First-principles data

formula & case & theory & remark & result \\
\hline
step in which adsorbed CHCHC(O)CHCHC and adsorbed O react to give adsorbed CCHCHC(O)CHC and adsorbed OH on Mo(110) & - & r²SCAN+rVV10//rev-vdW-DF2 & not checked against measurements & surface reaction energy ΔE, each adsorbate in its own cell 0.89 eV \\
SiH(CH$_3$)$_3$(a) → Si(CH$_3$)$_3$(a) + H(a) on the Ir(111) facet & - & RPBE//rev-vdW-DF2 & not checked against measurements & surface reaction energy ΔE, each adsorbate in its own cell -1.08 eV \\
W (110), bare & reaction HfCp(NMe2)3 → C11H22HfN3* + H* (by C-H scission; HfCp(NMe2)3 = (cyclopentadienyl)tris(dimethylamido)hafnium) at a full inhibitor layer of 2,2,6,6-tetramethyl-3,5-heptanedione (enol) (bound by Hthd → C11H19O2* + ½ H2; 1.3 per nm²), 1.48 nm² surface unit cell & optB88-vdW//r²SCAN+rVV10 & not checked against measurements; a product has no bond to the surface, and might desorb & reaction energy to the adsorbed products, relative to the separated reactants -0.15 eV \\
a-Si$_3$N$_4$ surface bearing 4.3 NH$_2$ groups and 4.3 NH groups per nm² & reaction [C2F3O2]* + HfCp(NMe2)3 → NMe2* + [C2F3O2]Hf(C5H5)(NMe2)2 (HfCp(NMe2)3 = (cyclopentadienyl)tris(dimethylamido)hafnium) at a full inhibitor layer of CF3COOH (bound by CF3COOH + NH2* → C2O2F3* + NH3; 3.4 per nm²), 1.16 nm² surface unit cell & ωB97M-V//r²SCAN+rVV10 & not checked against measurements; its edge-sharing tetrahedra may be unusually reactive; one patch of a glass that a learned potential made; the slab has a lower form & reaction energy to the adsorbed products, relative to the separated reactants -1.46 eV; reaction energy to the fully separated products, referenced to the separated reactants -0.88 eV \\
amorphous HfO2 with 6.7 OH per nm² & reaction [C6H6N]* + Hf(MeCp)2Me2 → Me* + [C6H6N]Hf(MeCp)2Me (Hf(MeCp)2Me2 = dimethylbis(methylcyclopentadienyl)hafnium) at a full inhibitor layer of aniline (bound by aniline + OH* → C6H6N* + H2O; 4.2 per nm²), 1.19 nm² cell & r²SCAN+rVV10 & not checked against measurements; one patch of a glass that a learned potential made & reaction energy to the adsorbed products, relative to the separated reactants -0.72 eV; reaction energy to the fully separated products, referenced to the separated reactants 0.43 eV \\
loss of I from the adsorbed amidinate complex Al(Me-amd)I to form Al(Me-amd)* + I* on NiAl(110) with a mixed Al–Ni top layer & Me-amd: N,N'-dimethylacetamidinate & r²SCAN+rVV10//rev-vdW-DF2 & this method puts whole depositions too far uphill & surface reaction energy ΔE, each adsorbate in its own cell -0.15 eV \\
bare TiN(100) slab & reaction [C2H3O2]* + Mo(C6H6)2 → [C2H3O2]Mo(C6H6)* + C6H6 at a full inhibitor layer of acetic acid (bound by AcOH → C2H3O2* + ½ H2; 5.6 per nm²), less one molecule per cell,, 1.78 nm² surface unit cell & r²SCAN+rVV10 & not checked against measurements; a structure isn't fully relaxed & reaction energy to the fully separated products, referenced to the separated reactants -0.81 eV \\
the reaction OBO* → BO* + O* on Rh(111) & - & RPBE//rev-vdW-DF2 & not checked against measurements & surface reaction energy ΔE, each adsorbate in its own cell 0.46 eV \\
*AlClF → *AlF + *Cl on the Al/Co-terminated CoAl(110) facet & - & rev-vdW-DF2 & this method puts whole depositions too far uphill & surface reaction energy ΔE, each adsorbate in its own cell -0.31 eV \\
CH$_3$C(CH$_2$)NH$_2$* → CH$_2$C(CH$_2$)NH$_2$* + H* on the Si-terminated CoSi$_2$(111) surface & - & r²SCAN+rVV10//rev-vdW-DF2 & not checked against measurements & surface reaction energy ΔE, each adsorbate in its own cell -0.30 eV \\
reaction ring-C6* → chain-C6* on Si-terminated tetragonal MoSi2(112) & chain-C6: a chain of bare carbon atoms, ring-C6: a ring of bare carbon atoms & r²SCAN+rVV10//rev-vdW-DF2 & not checked against measurements; a pose that displaces a surface atom is lower & surface reaction energy ΔE, each adsorbate in its own cell -2.27 eV \\
reaction (MeCp)* → cyclo[C(CH2)CHCHCHCH]* + H* on Al/Sc-terminated Al3Sc(111) & - & r²SCAN+rVV10//rev-vdW-DF2 & not checked against measurements & surface reaction energy ΔE, each adsorbate in its own cell 0.02 eV \\
decomposition SiCl$_3$F* → SiCl$_3$* + F* over Si-terminated PtSi(011), indexed with b < a < c & - & r²SCAN+rVV10//rev-vdW-DF2 & not checked against measurements & surface reaction energy ΔE, each adsorbate in its own cell -1.50 eV \\
reaction chain-C6* → 2 CCC* on Ru/Si-terminated CsCl-type RuSi(110) & chain-C6: a chain of bare carbon atoms & RPBE//rev-vdW-DF2 & not checked against measurements & surface reaction energy ΔE, each adsorbate in its own cell 0.97 eV \\
reaction RhH(PF$_3$)* → RhH* + PF$_3$* on Si-terminated MnP-type RhSi(011) (axes b < a < c) & - & RPBE//rev-vdW-DF2 & this method puts whole depositions too far uphill & surface reaction energy ΔE, each adsorbate in its own cell 0.82 eV \\
reaction cyclo[CH(CH(CH3)2)CH2CH2CH(CH3)CH2CH2]* → cyclo[C(CH(CH3)2)CH2CH2CH(CH3)CH2CH2]* + H* on Ru(10-11) & - & rev-vdW-DF2 & not checked against measurements & surface reaction energy ΔE, each adsorbate in its own cell 0.06 eV \\
Si$_{0.5}$Ge$_{0.5}$(100)(2×1) at 1 ML H coverage (one H on each dimer atom) & reaction Si-H* + Ge2H6 → Si-GeH2(GeH3)* + H2, 1.22 nm² surface unit cell & r²SCAN+rVV10 & not checked against measurements; one random arrangement of the alloy & reaction energy to the adsorbed products, relative to the separated reactants -0.52 eV; reaction energy to the fully separated products, referenced to the separated reactants -0.47 eV; reaction energy for desorption of the gaseous product 0.05 eV \\
CH$_3$CH(CH$_3$)OH* ⟶ CH$_3$CH(CH$_3$)O* + H* at the Al-terminated (110) facet of γ-phase TiAl & - & r²SCAN+rVV10//rev-vdW-DF2 & not checked against measurements; the slab's lower magnetic state isn't used & surface reaction energy ΔE, each adsorbate in its own cell -1.24 eV \\
a-SiO$_2$ with an OH site density of 4.1 sites/nm² & reaction O-[C4H12NSi]* + Hf(OiPr)4 → O-Hf(OiPr)3* + [C4H12NSi]OiPr (Hf(OiPr)4 = tetraisopropoxohafnium) at a full inhibitor layer of bis(dimethylamino)dimethylsilane (bound by SiMe2(NMe2)2 + H* → SiC4H12N* + C2H7N; 2.1 per nm²), 1.45 nm² surface unit cell & optB88-vdW//r²SCAN+rVV10 & not checked against measurements; one patch of a glass that a learned potential made; the slab has a lower form & reaction energy to the adsorbed products, relative to the separated reactants -0.20 eV; reaction energy to the fully separated products, referenced to the separated reactants -0.44 eV \\
hydroxyl-covered α-Al$_2$O$_3$(0001) surface bearing 15.3 bridging OH groups nm⁻² & reaction O-H* + Hf(NEt2)4 → O-Hf(NEt2)3* + HNEt2 (first ligand exchange), surface cell area 1.37 nm² & rev-vdW-DF2//r²SCAN+rVV10 & not checked against measurements; other bonds change too & reaction energy with both reactants and products at infinite separation -1.37 eV \\
reaction CHCC* → CH* + C2* on Si-terminated IrSi(011) (axes b < a < c) & - & optB88-vdW//rev-vdW-DF2 & not checked against measurements & surface reaction energy ΔE, each adsorbate in its own cell 0.82 eV \\
a-TiO$_2$ & reaction Ti-O + HF → Ti-F + H-O of one molecule with one Ti-O bond, single 1.88 Å bond picked for low TS energy, attacked Ti 6-fold coordinated by O, leaving O 3-fold coordinated by Ti with its other bonds at 94° and 131° to this one & PBE0-D3(BJ) on r²SCAN+rVV10 geometries & the same calculation in r2SCAN+rVV10 missed its lab check on reaction energies; a learned potential made the glass; other bonds change too; the search is unsure in glasses with a metal; the attacked bond doesn't fully break & E(product) − E(empty glass) − E(free molecule) -0.32 eV \\
reaction AlH(dmap)* → AlH* + dmap* on Al-terminated θ-CuAl2(001) & dmap: 1-dimethylamino-2-propoxide & optB88-vdW//rev-vdW-DF2 & this method puts whole depositions too far uphill & surface reaction energy ΔE, each adsorbate in its own cell 0.12 eV \\
Al(111) with a terrace I coverage of 3.6 nm⁻² & etch step *AlI + *I → AlI2(g) (the Al is an adatom, and takes I from the terrace), surface unit cell of 1.10 nm² & RPBE//r²SCAN+rVV10 & not checked against measurements; another form of the site takes a further ligand with no barrier; other bonds change too; the open-shell product is less sure & ΔE$_{rxn}$ (to separated products) 1.22 eV \\